We ran DFT (LDA) on Au2Ag3 [R-3m] (remark: doubtful: it includes the strain energy of another functional's geometry) and found that its formation energy from the elements is -0.01 eV per atom.
We ran DFT-PBEsol on full-Heusler TiMn$_2$Ge and found that its formation energy from the elements is -0.41 eV per atom.